Computed values

NiSi2 in Fm-3m, randomly placed Cl atoms on Si sites, 2.9 per 100 lattice sites, or 4% of the Si sites; PBEsol (remark: many defects may have changed form on relaxing); d_min(Cl–Cl): 2.79 Å; shortest Cl–Ni distance: 2.18 Å; shortest Cl–Si distance: 2.10 Å; d_min(Ni–Ni): 3.53 Å; shortest Ni–Si distance: 2.20 Å; d_min(Si–Si): 2.47 Å